Compound	Space group	Case	Functional	Closest F-Zr contact [Å]	Closest F-B contact [Å]	Distance from F to the nearest ideal B lattice site [Å]
B2 Zr1	P6/mmm	fluorine interstitial defect, energetically preferred site, F with 3 Zr and 8 B neighbors	r2SCAN meta-GGA	2.00	2.05	1.78